{"formula": "monoclinic Pd2Co6Fe", "sg": "C2/m, No. 12", "xc": "MACE-MPA-0 (machine-learned potential)", "B0 [GPa]": 174}